According to harmonic transition-state theory on rev-vdW-DF2, iodine transfer from adsorbed MoOI4 to the Si-terminated (10-11) surface of hexagonal MoSi2 to form adsorbed MoOI3 (remark: this method missed its lab check on barriers; the saddle has no imaginary mode on a rigid slab; the saddle is mainly another motion than the bond's breaking; further bonds break past the saddle) has a 200 °C forward rate constant, log10(k/s⁻¹) of 10.5, a 300 °C forward rate constant, log10(k/s⁻¹) of 10.9, a 400 °C forward rate constant, log10(k/s⁻¹) of 11.1 and a reactive sticking coefficient at 300 °C (log10) of 0.0.
At the scalar-relativistic r2SCAN level, an isolated pair of neutral S and Hg atoms (lowest electronic state found) shows an E(HOMO) at a distance of 0.7 Å of -2.82 eV, an E(HOMO) at a distance of 0.8 Å of -5.60 eV, an E(HOMO) at a distance of 0.9 Å of -7.32 eV, an E(HOMO) at a distance of 1 Å of -6.95 eV, an E(HOMO) at a distance of 1.1 Å of -6.61 eV and an E(HOMO) at a distance of 1.2 Å of -6.40 eV.
At the HSE06 level, Zn on Si's site in Si2N2O (Cmc21) (charge 0, spin 1, about C1 symmetry, nucleus: N with 2 Si at 1.73 to 1.74 Å and 1 Zn at 1.99 Å, with the most spin, mean of 2 alike) shows a nitrogen-14 hyperfine interaction tensor eigenvalue closest to zero of -4.96 MHz, a ¹⁴N A-tensor eigenvalue of intermediate magnitude of -5.78 MHz, a principal ¹⁴N hyperfine coupling constant of largest magnitude of 50.2 MHz and a core spin-polarisation contribution to the ¹⁴N Fermi contact term of -18.5 MHz.
According to r2SCAN, an additional iridium atom in the amorphous Cu50Zr50 matrix (relaxed from the largest voids, site-averaged) (remark: a learned potential made the glass) has an Ir Bader charge in the transition state for the lowest-barrier migration hop of -1.89 e, a Bader volume of Ir at the transition state of the easiest hop of 24.5 Å3, a magnetic moment of Ir at the saddle point of the jump with the lowest migration barrier of 0.0 Bohr magnetons and a nearest-neighbor distance of Ir at the saddle point of the lowest-barrier hop of 2.55 angstrom.
At the B3LYP-D4/C-PCM with no outer waters level, [Zn(CH3S)(H2O)4]⁺ dissolved in water (distorted trigonal bipyramidal, singlet, ligand bound by 1 thiol S; ligand, in any protonation state: methanethiolate) shows a bond length r(O-H) at the H bearing the most positive charge of 0.972 angstrom, a ZPE of 358.0 kJ/mol and a coordination number of the Zn center of 5.
According to ωB97M-V//ωB97X-D3(BJ), the loss of NH3 from W(CO)4(NH3) to give W(CO)4 in the gas phase (remark: not checked against measurements) has a 0 K bond dissociation energy of 1.51 eV.
At the PBE0-D3(BJ)//ωB97X-D3(BJ) level, the gas-phase dissociation RuCpEt → RuEt + Cp (remark: not checked against measurements; a species has a lower, rearranged form) shows a 0 K bond dissociation energy of 4.07 eV.
At the HSE06 level, near-interface V_N, Si3N4 on the polar faces of Al0.25Ga0.75N (1.2 Å into the amorphous Si3N4 from interface 1, the metal face, (0001), of Al0.25Ga0.75N against Si3N4, at a site bonded to 1 Ga + 2 Si) (remark: one site in one model; the glass itself may hold the carrier; this method missed its lab check; includes rebonding) shows an optical (vertical) defect level for charge 0 → -1, referenced to the valence band edge of Al0.25Ga0.75N of 4.32 eV, a relaxation energy after the vertical transition from charge 0 to -1 of 1.17 eV, an optical (vertical) defect level for charge -1 → 0, referenced to the valence band edge of Al0.25Ga0.75N of 1.59 eV, a relaxation energy after the vertical transition from charge -1 to 0 of 1.56 eV and a ΔQ (0/-1) of 8.5 amu^½ Å.
At the HSE06 level, a cobalt interstitial in diamond cubic silicon (Fd-3m, #227) (charge +1, spin 1, about Td symmetry, nucleus: Si with 4 Si at 2.35 to 2.39 Å and 1 Co at 2.43 Å, 2.43 Å from the atom with the most spin, mean of 4 alike) (remark: the isotropic part lacks core polarization) shows an eigenvalue of A(²⁹Si) closest to zero of -4.14 MHz, a middle principal silicon-29 HFC value by magnitude of -7.33 MHz and a largest-magnitude principal value of the ²⁹Si hyperfine tensor of -7.33 MHz.
At the r2SCAN level, the nitrogen-gallium pair (N_O–Ga_Zr) in m-zirconia (charge +2, at a 3-fold site of O, C1 symmetry, atom: the defect's N, with 2 O, 1 Ga and 1 Zr as neighbours) shows an ωE (stiffest axis, all other atoms clamped) of 817 cm^-1, a ν̃_E (intermediate-stiffness axis, all other atoms fixed) of 638 cm^-1 and a lowest principal Einstein frequency of the atom with the rest of the lattice held fixed of 553 cm^-1.
According to HSE06-D3//r2SCAN+rVV10, SiH3(NiPr2) adsorbed on amorphous Si3N4 with 4.3 NH2 and 4.3 NH per nm² (coverage 0.86 per nm², intact) (remark: not checked against measurements; one small patch, and a learned potential made the glass; the surface is metastable, as it has a lower form) has an energy of adsorption, negative when adsorption is favorable of -0.81 eV.
According to r2SCAN on r2SCAN+rVV10 geometries, a C atom (bonded to 3 H and C; one of 2 alike) of intact adsorbed tricarbonyl(2,3-dimethylbutadiene)ruthenium on 0.25 ML O(hcp)/Ru(0001)-(2×2) (coverage 0.99 × 10¹⁴ cm⁻²) (remark: at best metastable, as a reacted form is lower) has an atoms-in-molecules (AIM) charge on C in the ground state of -0.02 e.
At the transition-state theory on rev-vdW-DF2//r2SCAN+rVV10 level, the etch step (*O)2SiCl2 + HF(g) → (*O)SiCl2F + *OH (HF breaking the Si-O back bond; once the site has reacted with 1 HCl) on amorphous SiO2 with a surface OH density of 4.1 nm⁻² (at the Si atom initially bonded to two O (1.60, 1.61 Å) and two Cl (2.02, 2.04 Å), 1.61 Å bond cleaved, 1.45 nm² surface cell) (remark: r2SCAN+rVV10 missed its lab check on barriers; one patch of a glass that a learned potential made; one site of one small amorphous model; the surface is metastable, as it has a lower form) shows a log₁₀ of the barrier-crossing rate (s⁻¹ per free site) from the gas phase at 250 °C and 1 Torr of -4.3, a log₁₀ of the barrier-crossing rate (s⁻¹ per free site) from the gas phase at 600 °C and 1 Torr of -1.6, a log10 of the rate constant in s⁻¹ for reaction from the adsorbed state at 25 °C of -9.2, a log10 of the rate constant in s⁻¹ for reaction from the adsorbed state at 250 °C of -0.1 and a log10 of the rate constant in s⁻¹ for reaction from the adsorbed state at 600 °C of 4.8.
According to PBEsol with a finer k-mesh on r2SCAN+rVV10 geometries, the short-circuited Pt/PbTiO3/Pt heterostructure (tetragonal P4mm film, all layers (001)-oriented) (9 cation planes thick, ending in TiO2, fcc Pt strained to fit the film, abrupt single-domain model) (remark: the same calculation in r2SCAN+rVV10 missed its lab check; the film is so thin that its interfaces distort its middle; a band edge is near the Fermi level in r2SCAN+rVV10, so carriers may spill into the film; includes any change in the interface's bonding) has an n-type SBH difference between polarization states (away from minus toward the electrode) of 0.61 eV.
At the HISS + transition-state theory with r2SCAN prefactors level, two H atoms trapped in an O vacancy in low-density amorphous InGaZnO4 (ρ = 4.75 g/cm³) (averaged over sites) (remark: a learned potential made the glass; not checked against measurements) shows a common logarithm of the jump frequency in s⁻¹ for the lowest-barrier H migration step among metal cations, charge state 0, at 100 °C of 3.5, a common logarithm of the jump frequency in s⁻¹ for the lowest-barrier H migration step among metal cations, charge state 0, at 250 °C of 6.2 and a common logarithm of the jump frequency in s⁻¹ for the lowest-barrier H migration step among metal cations, charge state 0, at 400 °C of 7.7.
At the scalar-relativistic PBE0 level, an isolated Si⁰–Ar⁰ atom pair (lowest potential curve found, separated-atom asymptote set to zero) (remark: not checked against measurements) shows an interaction energy ΔE_int at 1 Å of 79.56 eV, an interaction energy ΔE_int at 1.1 Å of 53.08 eV, an interaction energy ΔE_int at 1.2 Å of 34.96 eV, an interaction energy ΔE_int at 1.3 Å of 22.96 eV, an interaction energy ΔE_int at 1.4 Å of 15.11 eV and an interaction energy ΔE_int at 1.5 Å of 10.00 eV.
According to CCSD(T)//PBE0-D3(BJ), the gas-phase reaction ZrCl4(py) → ZrCl4 + pyridine (py: pyridine) (remark: not checked against measurements) has a bond dissociation enthalpy (BDE) at 298 K of 97.6 kJ/mol.
At the PBEsol (partly with r2SCAN force constants) + T-matrix and Boltzmann transport level, a substitutional carbon impurity at the indium site in cubic indium arsenide (F-43m, #216) (charge state +1, free-carrier scattering neglected, defect concentration 1 × 10²⁰ cm⁻³) (remark: the same calculation in r2SCAN missed its lab check on dopants that give free carriers; from a small supercell, whose images affect the defect strongly; the host's gap nearly or wholly closes in this functional) shows a lattice thermal conductivity κL at 300 K in the mass-only approximation for defect scattering of 16.3 W m⁻¹ K⁻¹.
At the r2SCAN+rVV10 on r2SCAN geometries level, cleavage fracture on (311) planes in calcium fluoride (Fm-3m, #225) (fluorite, corrugated cut, interlock depth 0.82 Å, F termination on both faces) (remark: not checked against measurements; this cut was chosen for its relaxed work, and a flat one may break fewer bonds) shows a rigid W_sep (both faces together, unrelaxed) of 2.42 J/m^2 and a critical stress σc for rigid cleavage, estimated at the r²SCAN peak-stress opening of 15.8 GPa.
According to r2SCAN-D4//ωB97X-D3(BJ), the gas-phase ion-pair formation e⁻ + c-C4F6 → C4F5⁺ (SMILES F[C]1C(F)=C(F)C1(F)F) + F⁻ + e⁻ (parent molecule: hexafluorocyclobutene) (remark: not checked against measurements) has a thermochemical onset at 0 K of 9.60 eV.
According to r2SCAN, an O atom (bonded to 2 In and 1 Zn at 1.95 to 2.13 Å) in non-crystalline In-Zn oxide of metal composition In:Zn = 5:1 (melt-quench model no. 2, without defects) (remark: such values missed their lab check; a learned potential made the glass) has a ¹⁷O NMR quadrupolar coupling parameter C_Q of -3.68 MHz and a quadrupolar asymmetry parameter ηQ of 0.83.
At the r2SCAN-D4/SMD//B3LYP-D4 level, rupture of the Si–O linkage of SiF3-OSiH3 (a molecular model of SiO2) on attack by HF together with CH3COOH in water (3 additional explicit water molecules, 1 M preassociated etchant, associative pathway) (remark: this method missed its lab check) shows a free energy of the pre-reaction complex with respect to the isolated reactants at 25 °C of 21.0 kJ/mol, a free energy of TS1 (Si–F formation with H transfer) relative to the isolated reactants at 25 °C of 20.7 kJ/mol, a ΔG of the first intermediate (adduct) vs. separated reactants at 25 °C of -5.4 kJ/mol, a G_rel of TS2 (Si–O forming, 2 × H transfer, 25 °C, zero at isolated reactants) of 4.7 kJ/mol, a G(INT2, adduct) − G(separated reactants) at 25 °C of -10.5 kJ/mol and a ΔG‡ for Si-O bond cleavage via TS3 measured from the separated reactants at 25 °C of 13.2 kJ/mol.
According to HSE06 on r2SCAN+rVV10 geometries, a vacuum-separated HfO2 (001) slab containing 6 cation planes and constructed from the non-centrosymmetric orthorhombic structure (space group Pca2_1) (ε_biaxial = +3%, 1 OH⁻(ads) on P+ and 1 H⁺(ads) on P− per cell of area 28 Å², polar axis ∥ [001]) (remark: this method missed its lab check; sensitive to the arrangement of H; the k-mesh can miss a band edge) has an ionization energy from the bulk VBM at the positive polar surface of 7.64 eV and an ionisation energy I from bulk Ev at the surface with negative bound charge of 7.03 eV.
According to LC-ωPBE-D3(BJ)/SMD//B3LYP-D4, the Si–H bond-breaking reaction of Si(GeH3)2F–H, a cluster model for SiGe, with HF2⁻(aq) (associative pathway, 3 additional explicit waters, etchant concentration 1 mol/L) (remark: this method missed its lab check; B3LYP-D4 and ωB97M-V disagree, so the saddle may be misplaced) has an overall free-energy barrier ΔG‡ (25 °C, largest climb from the reactants or any earlier minimum) of 75.3 kJ/mol and a log10 of the pseudo-first-order Eyring rate constant per bond in s⁻¹ at 25 °C and 1 mol/L etchant of -0.4.